* tetragonal RbZnSb (P4/nmm): DFT-r2SCAN E_form -0.45 eV per atom